[r2SCAN+U] Mn3O8P2 (011) surface [P21/c], outermost layer half a layer of O, subsurface Mn, half a layer of O and P: outward displacement of the outermost O atoms relative to the slab centre = 0.15 Å
[r2SCAN+rVV10] C5H10N7NaO2 [P-1], (011) surface, ending in H (out of NaC3H2N) over H (out of CH2), H (out of HN), CO (out of CNO), N, H, N (out of CNO), N (out of HN), CH (out of CH2), NaC3HN (out of NaC3H2N) and HN: outward displacement of the outermost H atoms relative to the slab centre = -0.17 Å